DFT results

At the r2SCAN+rVV10 level, the (112) surface plane of α-LaS2 shows a γ_surf of 0.88 J m-2.
According to r2SCAN, AlLiSiTe4 in I-4 has a total magnetic moment per atom of 0.00 μB per atom.
At the r2SCAN+rVV10 level, Sb2AsSe in Cm shows a V/N of 26.1 A^3/atom.
According to PBEsol, LaTe in P-6m2 (wavelength: 633, thickness: 10) has a reflectance difference between polarizations at 633 nm of 1 points and an a* minus b* in the CIE L*a*b* colour space of 6.0.